Relaxed structures from a DFT study of Ag on Zr's site in HfZrO4 (P21)

They can include metastable forms and reference structures, such as a clean host or a free molecule. Learned potentials proposed many of the starting structures, and made any amorphous part.

A periodic cell (AgHf16O64Zr15, charge -3), relaxed in r2SCAN with forces of up to 0.30 eV/Å left:
96
Lattice="-0.0046 0 10.5321 10.0993 0 5.2652 -0.0023 10.1551 5.266" pbc="T T T"
O 2.107 0.232 1.948
Ag 1.282 2.518 2.459
O 3.084 3.303 3.394
O 0.205 6.393 3.849
O 5.25 1.29 3.896
O 0.112 1.225 4.002
O 0.032 3.931 4.206
O 7.865 0.73 4.541
O 2.876 0.72 4.594
O 2.867 5.799 4.571
Hf 3.889 2.565 5.077
Hf 1.142 0.056 5.424
Hf 1.166 5.089 5.431
Hf 6.213 0.017 5.451
O 2.177 3.26 5.943
O 2.123 8.185 5.867
O 7.206 3.221 5.953
O 9.772 1.167 6.403
O 4.835 1.268 6.496
O 4.858 6.345 6.46
O 4.862 3.823 6.654
O 2.129 0.69 7.204
O 7.179 0.678 7.208
O 2.143 5.752 7.21
O 7.216 5.766 7.205
Zr 6.226 2.537 7.728
Zr 1.191 2.569 7.75
Zr 6.238 7.613 7.732
Zr 1.203 7.655 7.71
Zr 3.85 0.028 8.078
Zr 8.959 0.053 8.069
Zr 8.971 5.046 8.058
Zr 3.861 5.092 8.068
Zr 3.847 10.139 8.096
O 2.956 3.21 8.543
O 7.923 3.224 8.596
O 2.948 8.235 8.592
O 7.939 8.332 8.589
O 0.177 1.302 9.149
O 5.221 1.271 9.145
O 5.239 6.35 9.118
O 0.174 6.371 9.118
O 0.258 3.828 9.294
O 5.259 3.825 9.334
O 0.216 8.882 9.312
O 5.247 8.889 9.341
O 7.836 0.743 9.827
O 2.845 5.846 9.809
O 7.886 5.857 9.823
O 2.82 0.768 9.861
Hf 8.932 2.539 10.37
Hf 3.88 2.566 10.377
Hf 3.863 7.607 10.37
Hf 8.922 7.618 10.351
Hf 6.191 0.008 10.708
Hf 1.167 5.093 10.729
Hf 6.241 5.088 10.7
O 2.329 3.477 11.109
O 7.231 8.349 11.214
O 2.186 8.38 11.205
O 7.268 3.298 11.251
O 9.89 6.34 11.723
O 4.887 6.359 11.702
O 4.812 1.277 11.765
O 9.871 1.308 11.799
O 4.931 3.825 11.94
O 9.871 8.843 11.923
O 4.853 8.894 11.95
O 9.936 3.82 11.982
O 7.178 0.701 12.449
O 2.179 5.88 12.444
O 7.224 5.798 12.464
Zr 6.239 2.562 13.029
Zr 6.233 7.634 12.997
Zr 1.165 7.68 12.976
Zr 3.838 5.053 13.326
Zr 8.942 5.091 13.325
Zr 8.902 0.051 13.35
O 7.982 3.237 13.875
O 2.891 8.347 13.866
O 7.939 8.332 13.871
O 5.226 6.36 14.383
O 5.368 3.83 14.596
O 0.168 8.919 14.579
O 5.236 8.898 14.595
O 7.908 5.825 15.108
Hf 3.867 7.597 15.61
Hf 8.93 7.638 15.612
Hf 8.963 2.571 15.651
Hf 6.241 5.077 15.978
Hf 1.13 10.149 15.997
O 7.23 8.343 16.484
O 9.74 3.936 17.024
O 9.915 6.429 17.014
O 4.844 8.872 17.196
O 9.889 8.942 17.171

A periodic cell (AgHf16O64Zr15, charge -1), relaxed in r2SCAN with forces of up to 0.12 eV/Å left:
96
Lattice="-0.0046 0 10.5321 10.0993 0 5.2652 -0.0023 10.1551 5.266" pbc="T T T"
O 2.109 0.049 1.965
Ag 1.333 2.38 2.377
O 2.913 3.184 3.322
O 5.278 1.278 3.902
O 0.249 1.372 3.885
O 0.192 6.416 3.863
O 0.049 3.963 4.19
O 2.893 0.695 4.58
O 7.942 0.732 4.603
O 2.869 5.76 4.556
Hf 3.858 2.524 5.106
Hf 6.231 0.014 5.443
Hf 1.182 0.052 5.441
Hf 1.152 5.131 5.442
O 2.098 8.134 5.811
O 7.168 3.233 5.925
O 2.176 3.273 5.961
O 4.845 1.266 6.493
O 10.007 1.351 6.499
O 4.854 6.335 6.456
O 4.832 3.812 6.677
O 2.158 0.711 7.209
O 7.227 0.715 7.192
O 2.127 5.77 7.229
O 7.197 5.761 7.185
Zr 1.174 2.586 7.737
Zr 6.223 2.564 7.726
Zr 6.246 7.592 7.732
Zr 1.211 7.722 7.686
Zr 3.877 0.008 8.076
Zr 8.964 0.084 8.069
Zr 3.838 5.098 8.083
Zr 8.96 5.071 8.065
Zr 3.888 10.083 8.1
O 2.897 3.225 8.646
O 7.925 3.239 8.596
O 2.978 8.147 8.6
O 7.936 8.36 8.592
O 0.177 1.316 9.141
O 5.229 6.342 9.134
O 0.198 6.417 9.139
O 5.246 1.276 9.16
O 5.251 3.812 9.335
O 0.22 3.852 9.286
O 5.25 8.88 9.345
O 0.214 8.96 9.307
O 7.941 0.735 9.842
O 7.87 5.871 9.818
O 2.862 0.728 9.873
O 2.865 5.742 9.89
Hf 8.914 7.645 10.344
Hf 3.899 2.545 10.376
Hf 8.934 2.602 10.37
Hf 3.873 7.586 10.39
Hf 6.231 0.003 10.712
Hf 1.105 5.107 10.732
Hf 6.231 5.091 10.695
O 7.239 3.293 11.24
O 7.218 8.342 11.216
O 2.192 8.375 11.205
O 2.167 3.261 11.252
O 9.902 1.319 11.74
O 4.855 6.338 11.742
O 9.879 6.396 11.749
O 4.813 1.254 11.768
O 4.86 3.803 11.925
O 4.871 8.892 11.947
O 9.837 8.937 11.871
O 9.905 3.847 11.975
O 7.194 0.73 12.46
O 2.128 5.81 12.459
O 7.207 5.792 12.456
Zr 6.212 2.559 13.018
Zr 6.25 7.633 13.003
Zr 1.166 7.672 12.986
Zr 8.917 0.052 13.334
Zr 3.823 5.075 13.308
Zr 8.937 5.145 13.334
O 2.914 8.321 13.844
O 7.917 3.29 13.893
O 7.959 8.361 13.86
O 5.219 6.343 14.378
O 5.182 3.814 14.59
O 0.189 8.928 14.553
O 5.257 8.893 14.599
O 7.89 5.862 15.1
Hf 8.935 2.61 15.623
Hf 3.882 7.579 15.602
Hf 8.939 7.675 15.609
Hf 1.181 10.115 15.948
Hf 6.219 5.07 15.963
O 7.251 8.37 16.497
O 9.704 3.962 17.018
O 9.907 6.446 17.011
O 4.865 8.856 17.185
O 9.912 8.953 17.176

A periodic cell (AgHf16O64Zr15, charge -1, atomic moments summing to 1.9 μB), relaxed in r2SCAN with forces of up to 0.16 eV/Å left:
96
Lattice="-0.0046 0 10.5321 10.0993 0 5.2652 -0.0023 10.1551 5.266" pbc="T T T"
O 2.141 0.407 1.924
Ag 1.296 2.368 2.359
O 2.952 3.251 3.35
O 0.187 6.387 3.847
O 0.175 1.293 3.898
O 5.266 1.273 3.878
O 0.06 3.916 4.174
O 2.875 0.721 4.562
O 7.913 0.736 4.572
O 2.845 5.822 4.559
Hf 3.861 2.542 5.084
Hf 1.17 0.036 5.422
Hf 6.232 0.008 5.443
Hf 1.158 5.088 5.423
O 7.212 3.254 5.94
O 2.177 8.307 5.919
O 2.187 3.281 5.959
O 9.882 1.243 6.434
O 4.857 6.346 6.449
O 4.846 1.268 6.471
O 4.852 3.816 6.66
O 2.156 0.711 7.183
O 7.206 0.704 7.191
O 2.145 5.787 7.198
O 7.208 5.766 7.183
Zr 1.184 2.565 7.735
Zr 6.223 2.553 7.721
Zr 1.185 7.647 7.716
Zr 6.251 7.596 7.729
Zr 3.866 0.014 8.06
Zr 8.937 0.036 8.062
Zr 3.852 5.092 8.059
Zr 8.956 5.054 8.06
Zr 3.915 10.131 8.094
O 2.91 3.239 8.599
O 7.916 3.236 8.599
O 2.921 8.267 8.595
O 7.936 8.349 8.594
O 0.177 1.291 9.123
O 5.239 1.27 9.136
O 5.22 6.348 9.115
O 0.178 6.372 9.123
O 0.214 3.828 9.301
O 5.25 3.817 9.324
O 0.204 8.908 9.315
O 5.248 8.883 9.34
O 7.903 0.724 9.83
O 2.841 0.755 9.832
O 2.845 5.802 9.836
O 7.872 5.862 9.81
Hf 8.918 7.623 10.346
Hf 3.894 2.55 10.359
Hf 8.932 2.561 10.36
Hf 3.864 7.603 10.366
Hf 6.222 0.001 10.7
Hf 1.146 5.081 10.72
Hf 6.228 5.088 10.688
O 2.231 3.328 11.178
O 7.25 3.296 11.233
O 2.194 8.374 11.211
O 7.239 8.355 11.222
O 4.832 1.268 11.746
O 9.899 1.293 11.74
O 4.86 6.348 11.714
O 9.892 6.356 11.72
O 4.882 3.815 11.923
O 4.865 8.887 11.941
O 9.892 8.884 11.908
O 9.918 3.817 11.972
O 7.198 0.722 12.448
O 2.153 5.827 12.442
O 7.209 5.792 12.447
Zr 6.229 2.563 13
Zr 6.234 7.622 12.994
Zr 1.17 7.652 12.979
Zr 8.908 0.033 13.324
Zr 3.826 5.065 13.314
Zr 8.924 5.102 13.322
O 7.935 3.264 13.88
O 2.888 8.339 13.867
O 7.944 8.33 13.864
O 5.217 6.344 14.375
O 5.245 3.811 14.591
O 0.183 8.905 14.57
O 5.245 8.89 14.596
O 7.895 5.832 15.095
Hf 8.939 2.581 15.631
Hf 3.882 7.604 15.609
Hf 8.929 7.637 15.614
Hf 1.153 10.144 15.929
Hf 6.223 5.074 15.96
O 7.247 8.358 16.489
O 9.903 6.394 16.998
O 9.81 3.874 17.091
O 4.874 8.873 17.198
O 9.907 8.92 17.179

A periodic cell (AgHf16O64Zr15, charge -2, atomic moments summing to 1 μB), relaxed in r2SCAN with forces of up to 0.13 eV/Å left:
96
Lattice="-0.0046 0 10.5321 10.0993 0 5.2652 -0.0023 10.1551 5.266" pbc="T T T"
O 2.086 0.075 1.976
Ag 1.34 2.411 2.396
O 2.993 3.247 3.36
O 0.182 1.31 3.946
O 5.266 1.284 3.902
O 0.2 6.409 3.857
O 0.048 3.949 4.192
O 2.88 0.713 4.58
O 7.909 0.731 4.578
O 2.873 5.776 4.565
Hf 3.874 2.551 5.088
Hf 6.223 0.018 5.448
Hf 1.156 0.062 5.429
Hf 1.159 5.115 5.437
O 2.1 8.144 5.823
O 7.188 3.231 5.94
O 2.176 3.269 5.954
O 4.838 1.269 6.495
O 9.91 1.275 6.459
O 4.858 6.34 6.457
O 4.847 3.819 6.667
O 2.143 0.704 7.206
O 7.208 0.701 7.198
O 2.135 5.763 7.221
O 7.208 5.769 7.194
Zr 1.181 2.58 7.742
Zr 6.221 2.553 7.729
Zr 6.242 7.602 7.73
Zr 1.209 7.704 7.689
Zr 3.863 0.021 8.078
Zr 8.966 0.077 8.07
Zr 3.848 5.099 8.076
Zr 8.969 5.061 8.06
Zr 3.869 10.102 8.101
O 2.925 3.219 8.594
O 7.923 3.234 8.598
O 2.974 8.167 8.595
O 7.935 8.348 8.591
O 0.174 1.312 9.14
O 5.238 6.347 9.129
O 0.194 6.401 9.129
O 5.231 1.276 9.155
O 0.233 3.844 9.289
O 5.253 3.819 9.335
O 0.213 8.929 9.307
O 5.246 8.889 9.344
O 7.891 0.734 9.837
O 7.88 5.861 9.822
O 2.838 0.745 9.878
O 2.868 5.775 9.863
Hf 8.916 7.634 10.347
Hf 3.881 2.563 10.381
Hf 8.937 2.575 10.367
Hf 3.87 7.593 10.384
Hf 6.208 0.009 10.709
Hf 1.138 5.098 10.733
Hf 6.237 5.09 10.698
O 7.247 3.29 11.242
O 2.232 3.359 11.187
O 7.216 8.341 11.212
O 2.189 8.378 11.2
O 4.872 6.347 11.728
O 9.883 6.371 11.737
O 4.8 1.264 11.77
O 9.883 1.315 11.771
O 4.891 3.813 11.931
O 4.861 8.896 11.949
O 9.839 8.892 11.888
O 9.916 3.836 11.975
O 7.18 0.717 12.459
O 2.153 5.845 12.455
O 7.215 5.792 12.461
Zr 6.227 2.563 13.023
Zr 6.243 7.634 13.001
Zr 1.166 7.679 12.977
Zr 8.906 0.054 13.34
Zr 3.829 5.06 13.322
Zr 8.944 5.124 13.333
O 2.905 8.333 13.85
O 7.945 3.268 13.886
O 7.95 8.347 13.862
O 5.223 6.352 14.382
O 5.271 3.825 14.596
O 0.178 8.928 14.561
O 5.247 8.897 14.596
O 7.902 5.847 15.104
Hf 8.951 2.592 15.64
Hf 3.876 7.586 15.603
Hf 8.936 7.659 15.609
Hf 6.233 5.074 15.97
Hf 1.148 10.13 15.968
O 7.24 8.36 16.489
O 9.727 3.95 17.028
O 9.913 6.441 17.01
O 4.851 8.862 17.187
O 9.9 8.952 17.171

A periodic cell (AgHf16O64Zr15, atomic moments summing to 0.9 μB), relaxed in r2SCAN with forces of up to 0.13 eV/Å left:
96
Lattice="-0.0046 0 10.5321 10.0993 0 5.2652 -0.0023 10.1551 5.266" pbc="T T T"
O 2.134 0.301 1.932
Ag 1.306 2.355 2.362
O 2.888 3.186 3.319
O 0.245 1.347 3.857
O 5.284 1.268 3.897
O 0.182 6.396 3.86
O 0.061 3.929 4.175
O 2.888 0.705 4.561
O 7.948 0.729 4.606
O 2.839 5.816 4.556
Hf 3.853 2.518 5.113
Hf 1.193 0.028 5.444
Hf 1.149 5.103 5.434
Hf 6.244 0.006 5.454
O 7.178 3.241 5.932
O 2.184 8.327 5.925
O 2.188 3.287 5.968
O 4.848 1.265 6.485
O 9.982 1.324 6.483
O 4.856 6.34 6.454
O 4.834 3.81 6.678
O 2.169 0.722 7.194
O 7.221 0.713 7.2
O 2.139 5.804 7.207
O 7.198 5.758 7.182
Zr 1.173 2.576 7.735
Zr 6.223 2.565 7.73
Zr 6.26 7.581 7.738
Zr 1.181 7.668 7.726
Zr 3.875 0.005 8.069
Zr 8.939 0.05 8.065
Zr 3.838 5.096 8.073
Zr 8.955 5.059 8.065
Zr 3.953 10.109 8.114
O 7.921 3.237 8.599
O 2.932 8.244 8.604
O 7.939 8.358 8.597
O 2.883 3.246 8.652
O 0.172 1.3 9.123
O 5.212 6.344 9.127
O 0.183 6.388 9.139
O 5.246 1.273 9.158
O 0.205 3.835 9.297
O 5.247 3.814 9.329
O 0.21 8.938 9.317
O 5.255 8.878 9.35
O 2.852 0.744 9.845
O 7.948 0.726 9.841
O 7.862 5.869 9.811
O 2.844 5.769 9.87
Hf 8.912 7.631 10.347
Hf 3.906 2.537 10.358
Hf 8.931 2.589 10.364
Hf 3.865 7.593 10.376
Hf 6.242 0.001 10.711
Hf 1.109 5.088 10.728
Hf 6.222 5.09 10.692
O 7.237 3.292 11.236
O 7.234 8.349 11.229
O 2.2 8.372 11.226
O 2.163 3.229 11.25
O 9.915 1.303 11.72
O 4.847 6.342 11.738
O 9.889 6.381 11.736
O 4.826 1.259 11.765
O 4.848 3.807 11.921
O 4.872 8.885 11.949
O 9.884 8.922 11.893
O 9.904 3.829 11.976
O 7.201 0.739 12.458
O 2.131 5.796 12.453
O 7.2 5.789 12.451
Zr 6.214 2.57 13.006
Zr 1.169 7.649 12.991
Zr 6.245 7.625 13.003
Zr 8.91 0.036 13.319
Zr 3.822 5.083 13.31
Zr 8.92 5.123 13.331
O 7.91 3.286 13.895
O 2.895 8.332 13.875
O 7.959 8.345 13.863
O 5.215 6.341 14.382
O 5.163 3.806 14.592
O 0.19 8.907 14.564
O 5.258 8.889 14.605
O 7.884 5.847 15.099
Hf 8.921 2.602 15.626
Hf 3.9 7.598 15.613
Hf 8.931 7.652 15.619
Hf 1.155 10.144 15.9
Hf 6.213 5.065 15.964
O 7.258 8.37 16.502
O 9.905 6.416 17.005
O 9.756 3.911 17.06
O 4.888 8.866 17.203
O 9.919 8.931 17.187

A periodic cell (AgHf16O64Zr15, charge +1), relaxed in r2SCAN with forces of up to 0.40 eV/Å left:
96
Lattice="-0.0046 0 10.5321 10.0993 0 5.2652 -0.0023 10.1551 5.266" pbc="T T T"
Ag 1.332 2.361 2.388
O 2.874 3.207 3.35
O 0.253 1.336 3.846
O 5.303 1.262 3.933
O 0.19 6.407 3.88
O 0.051 3.934 4.189
O 2.849 0.687 4.447
O 7.971 0.702 4.623
O 2.832 5.881 4.575
Hf 3.852 2.512 5.119
Hf 1.148 5.112 5.435
Hf 1.18 0.035 5.452
Hf 6.258 0.014 5.483
O 7.149 3.204 5.939
O 2.191 3.306 5.972
O 2.264 8.555 6.027
O 4.828 1.247 6.494
O 10.043 1.344 6.492
O 4.88 6.31 6.456
O 4.821 3.795 6.692
O 2.208 9.742 6.959
O 2.181 0.744 7.164
O 7.226 0.715 7.211
O 7.211 5.736 7.184
O 2.154 5.858 7.192
Zr 1.173 2.595 7.719
Zr 6.282 7.533 7.743
Zr 6.202 2.558 7.753
Zr 1.147 7.668 7.796
Zr 8.94 0.042 8.067
Zr 8.965 5.048 8.079
Zr 3.826 5.097 8.085
Zr 4.032 10.03 8.177
O 7.904 3.244 8.61
O 2.97 8.146 8.645
O 7.937 8.347 8.594
O 2.866 3.26 8.663
O 0.121 1.325 9.075
O 5.217 6.327 9.142
O 5.212 1.258 9.18
O 0.185 6.387 9.154
O 0.202 3.834 9.292
O 5.236 3.798 9.342
O 0.219 8.931 9.329
O 5.277 8.864 9.365
O 7.936 0.722 9.841
O 2.784 0.781 9.848
O 7.858 5.871 9.82
O 2.842 5.738 9.896
Hf 8.904 7.625 10.35
Hf 3.878 2.541 10.377
Hf 8.919 2.585 10.361
Hf 3.863 7.554 10.411
Hf 1.028 0.073 10.509
Hf 6.231 0.007 10.72
Hf 1.096 5.068 10.745
Hf 6.221 5.073 10.693
O 7.23 8.346 11.233
O 2.153 3.233 11.285
O 7.228 3.274 11.251
O 2.219 8.391 11.26
O 9.901 1.303 11.71
O 4.767 1.228 11.801
O 4.856 6.318 11.761
O 9.906 6.399 11.754
O 4.838 3.798 11.934
O 9.883 8.926 11.86
O 9.897 3.84 11.976
O 4.869 8.873 11.969
O 7.21 5.783 12.448
O 7.163 0.739 12.466
O 2.133 5.801 12.465
Zr 6.191 2.572 13.015
Zr 1.173 7.645 12.989
Zr 6.269 7.617 12.991
Zr 8.869 0.026 13.285
Zr 3.811 5.071 13.321
Zr 8.916 5.12 13.339
Zr 3.858 10.151 13.346
O 7.881 3.301 13.915
O 7.985 8.334 13.858
O 2.869 8.351 13.966
O 5.229 6.338 14.391
O 0.174 8.911 14.538
O 5.145 3.804 14.607
O 5.293 8.882 14.594
O 7.886 5.848 15.11
Hf 8.899 2.615 15.626
Hf 4.017 7.57 15.588
Hf 8.924 7.647 15.638
Hf 6.231 5.03 15.973
O 7.265 8.381 16.51
O 9.697 3.934 17.033
O 9.917 6.424 17.019
O 4.901 8.826 17.198
O 9.923 8.936 17.183

A periodic cell (AgHf16O64Zr15, charge +1), relaxed in r2SCAN with forces of up to 0.18 eV/Å left:
96
Lattice="-0.0046 0 10.5321 10.0993 0 5.2652 -0.0023 10.1551 5.266" pbc="T T T"
O 2.148 0.481 1.925
Ag 1.267 2.338 2.304
O 2.864 3.186 3.293
O 0.211 1.351 3.813
O 5.278 1.26 3.886
O 0.176 6.387 3.869
O 0.065 3.923 4.186
O 2.88 0.709 4.56
O 7.947 0.74 4.606
O 2.827 5.838 4.554
Hf 3.838 2.508 5.108
Hf 1.202 0.009 5.438
Hf 6.233 0.003 5.449
Hf 1.15 5.1 5.439
O 2.195 3.299 5.977
O 7.228 3.285 5.954
O 2.233 8.411 5.974
O 4.848 1.27 6.474
O 9.942 1.299 6.453
O 4.852 6.344 6.459
O 4.846 3.809 6.673
O 2.176 0.724 7.185
O 7.211 0.719 7.193
O 2.151 5.825 7.202
O 7.196 5.764 7.182
Zr 1.174 2.563 7.733
Zr 6.224 2.567 7.732
Zr 6.26 7.588 7.741
Zr 1.175 7.658 7.738
Zr 3.878 0.005 8.063
Zr 8.909 0.018 8.062
Zr 3.85 5.096 8.065
Zr 8.936 5.071 8.097
Zr 3.945 10.12 8.099
O 7.913 3.251 8.614
O 2.907 8.289 8.618
O 7.94 8.357 8.608
O 2.868 3.262 8.665
O 0.175 1.29 9.108
O 5.209 6.347 9.129
O 0.187 6.382 9.144
O 5.251 1.274 9.151
O 0.176 3.835 9.326
O 5.246 3.813 9.321
O 0.199 8.932 9.327
O 5.253 8.878 9.345
O 2.861 0.745 9.825
O 7.947 0.724 9.836
O 7.863 5.867 9.819
O 2.845 5.788 9.86
Hf 3.923 2.525 10.352
Hf 8.928 2.582 10.371
Hf 3.873 7.604 10.374
Hf 8.915 7.634 10.357
Hf 1.135 5.089 10.71
Hf 6.214 5.088 10.693
O 2.156 3.213 11.208
O 7.232 3.291 11.234
O 2.203 8.365 11.238
O 7.245 8.364 11.24
O 9.925 1.284 11.7
O 4.842 6.345 11.741
O 9.892 6.378 11.741
O 4.842 1.255 11.754
O 4.841 3.81 11.914
O 4.87 8.884 11.943
O 9.909 8.921 11.897
O 9.905 3.819 11.989
O 2.135 5.79 12.444
O 7.197 5.788 12.446
O 7.213 0.735 12.458
Zr 6.208 2.563 12.994
Zr 1.174 7.627 12.998
Zr 6.237 7.617 13.002
Zr 8.916 0.017 13.308
Zr 3.823 5.088 13.31
Zr 8.91 5.118 13.335
O 7.894 3.28 13.894
O 2.881 8.335 13.892
O 7.954 8.329 13.869
O 5.215 6.337 14.388
O 5.146 3.793 14.591
O 0.197 8.897 14.576
O 5.257 8.887 14.603
O 7.884 5.838 15.099
Hf 8.909 2.584 15.608
Hf 3.906 7.609 15.62
Hf 8.929 7.637 15.628
Hf 1.171 10.149 15.889
Hf 6.204 5.077 15.964
Hf 6.245 10.149 15.978
O 7.264 8.369 16.505
O 9.882 6.356 17.004
O 9.877 3.832 17.167
O 4.898 8.87 17.207
O 9.923 8.898 17.195

A periodic cell (AgHf32O128Zr31, charge -3), relaxed in r2SCAN:
192
Lattice="10.1016 -10.1551 -0.0009 -10.1016 -10.1551 0.0009 -10.097 0 -10.5312" pbc="T T T"
Hf -13.947 -15.252 -10.351
Hf -8.922 -10.132 -10.358
Hf -3.863 -10.149 -10.353
Hf -8.923 -15.233 -10.34
Hf -19.058 -10.166 -10.333
Hf -13.991 -10.147 -10.342
Hf -13.97 -5.067 -10.349
Hf -8.909 -5.062 -10.349
O -7.764 -16.836 -9.961
O -2.86 -11.967 -9.85
O -2.901 -6.938 -9.865
O -7.964 -1.986 -9.932
O -12.945 -11.951 -9.831
O -7.884 -11.907 -9.839
O -12.926 -6.869 -9.817
O -7.895 -6.885 -9.836
O -5.217 -13.943 -9.361
O -0.306 -8.984 -9.405
O -10.45 -16.385 -9.32
O -10.272 -13.891 -9.316
O -15.376 -8.881 -9.299
O -10.296 -8.862 -9.317
O -5.259 -8.887 -9.334
O -10.292 -3.819 -9.328
O -5.227 -3.82 -9.334
O -5.165 -16.48 -9.117
O -0.221 -11.469 -9.14
O -15.335 -11.443 -9.134
O -10.279 -11.382 -9.132
O -5.23 -11.418 -9.115
O -10.264 -6.338 -9.121
O -5.236 -6.348 -9.123
O -12.977 -14.546 -8.604
O -2.873 -14.515 -8.601
O -7.912 -14.439 -8.628
O -18.098 -9.948 -8.576
O -2.913 -9.48 -8.594
O -13 -9.447 -8.602
O -7.945 -9.438 -8.602
O -7.943 -4.41 -8.586
Ag -8.811 -17.803 -8.072
Zr -13.951 -12.704 -8.062
Zr -8.918 -12.658 -8.07
Zr -3.857 -12.678 -8.063
Zr -8.906 -7.595 -8.06
Zr -3.853 -7.627 -8.069
Zr -8.888 -2.495 -8.091
Zr -13.966 -7.594 -8.034
Zr -11.219 -15.277 -7.744
Zr -6.258 -15.248 -7.723
Zr -16.354 -10.182 -7.703
Zr -11.283 -10.125 -7.727
Zr -6.232 -10.141 -7.732
Zr -1.125 -10.096 -7.73
Zr -11.262 -5.057 -7.738
Zr -6.221 -5.067 -7.727
O -12.255 -11.964 -7.195
O -7.208 -11.957 -7.178
O -2.148 -11.98 -7.19
O -12.215 -6.921 -7.198
O -7.19 -6.917 -7.193
O -2.168 -6.929 -7.203
O -7.135 -1.953 -7.198
O -7.016 -16.979 -7.109
O -9.903 -13.925 -6.678
O -4.866 -13.947 -6.668
O -9.908 -8.87 -6.666
O -4.889 -8.877 -6.666
O -9.895 -3.798 -6.678
O -4.855 -3.811 -6.667
O -14.941 -8.873 -6.636
O -14.939 -11.427 -6.457
O -9.912 -11.396 -6.463
O -4.853 -11.411 -6.459
O 0.227 -11.435 -6.482
O 0.118 -8.938 -6.517
O -9.886 -6.332 -6.47
O -4.844 -6.342 -6.462
O -4.721 -16.485 -6.448
O 0.038 -6.232 -6.313
O -7.26 -14.455 -5.951
O -2.177 -14.486 -5.966
O -12.292 -9.404 -5.959
O -7.255 -9.405 -5.957
O -2.257 -9.405 -5.977
O -2.217 -4.294 -5.977
O 2.883 -9.442 -5.941
O -7.219 -4.376 -5.941
Hf -6.209 -17.751 -5.453
Hf -1.16 -12.675 -5.456
Hf -11.274 -12.695 -5.449
Hf -6.224 -12.688 -5.439
Hf -11.261 -7.601 -5.436
Hf -6.216 -7.603 -5.433
Hf -1.159 -7.623 -5.427
Hf -6.217 -2.548 -5.426
Hf -8.932 -15.23 -5.09
Hf -3.858 -15.21 -5.093
Hf -13.982 -10.138 -5.096
Hf -8.926 -10.148 -5.091
Hf -3.883 -10.149 -5.093
Hf 1.15 -10.113 -5.108
Hf -8.923 -5.063 -5.104
Hf -3.856 -5.071 -5.102
O -2.849 -11.954 -4.569
O 2.201 -11.967 -4.58
O -7.902 -11.948 -4.565
O -7.904 -6.876 -4.584
O -2.845 -6.863 -4.55
O 2.202 -6.872 -4.552
O -2.84 -1.788 -4.564
O -2.817 -17.015 -4.547
O -5.238 -13.946 -4.065
O -0.187 -13.944 -4.076
O -10.287 -8.872 -4.069
O -5.25 -8.871 -4.057
O -5.229 -3.805 -4.062
O -0.194 -3.797 -4.065
O -0.219 -8.863 -3.992
O 4.874 -8.879 -4.04
O -5.21 -16.49 -3.863
O -0.174 -16.484 -3.885
O -10.281 -11.414 -3.861
O -0.182 -11.403 -3.872
O 4.876 -11.416 -3.86
O -5.224 -6.335 -3.87
O -5.237 -11.412 -3.85
O -0.158 -6.339 -3.785
O -2.879 -19.59 -3.356
O 2.161 -14.52 -3.353
O -7.938 -14.51 -3.32
O -2.877 -14.507 -3.336
O -7.944 -9.462 -3.333
O -2.9 -9.447 -3.332
O 2.152 -9.442 -3.341
O -2.881 -4.366 -3.338
Zr -3.848 -17.756 -2.79
Zr -8.916 -12.674 -2.797
Zr -3.862 -12.672 -2.796
Zr 1.192 -12.671 -2.808
Zr -8.905 -7.593 -2.799
Zr -3.869 -7.597 -2.796
Zr 1.192 -7.601 -2.778
Zr -3.858 -2.523 -2.798
Zr -6.223 -15.222 -2.476
Zr -1.164 -15.217 -2.47
Zr -11.283 -10.134 -2.457
Zr -1.182 -10.13 -2.453
Zr 3.872 -10.126 -2.474
Zr -6.234 -5.064 -2.464
Zr -1.173 -5.064 -2.456
Zr -6.237 -10.133 -2.443
O -7.151 -6.939 -1.994
O -2.142 -17.041 -1.917
O -7.193 -11.987 -1.934
O -2.154 -11.976 -1.924
O 2.895 -11.957 -1.938
O -2.156 -6.91 -1.911
O 2.912 -6.908 -1.924
O -2.15 -1.84 -1.926
O -4.859 -13.958 -1.41
O 0.168 -13.939 -1.415
O -9.927 -8.865 -1.419
O -4.853 -8.886 -1.392
O 0.185 -8.874 -1.374
O 5.231 -8.87 -1.4
O -4.856 -3.798 -1.414
O 0.196 -3.8 -1.399
O 0.257 -16.486 -1.272
O -4.846 -16.49 -1.206
O -9.912 -11.415 -1.208
O -4.851 -11.416 -1.194
O 0.201 -11.406 -1.2
O 5.244 -11.411 -1.2
O -4.841 -6.329 -1.198
O 0.201 -6.335 -1.169
O 2.832 -14.423 -0.755
O -2.197 -14.481 -0.697
O -7.269 -9.395 -0.672
O -2.203 -9.413 -0.684
O 2.847 -9.394 -0.705
O 7.867 -9.423 -0.741
O 2.885 -4.384 -0.697
O -2.187 -4.342 -0.69
Hf -1.132 -17.749 -0.157
Hf -6.217 -12.718 -0.175
Hf -1.165 -12.685 -0.167
Hf 3.875 -12.688 -0.175
Hf -6.22 -7.593 -0.158
Hf -1.171 -7.603 -0.155
Hf 3.891 -7.604 -0.168
Hf -1.167 -2.535 -0.158
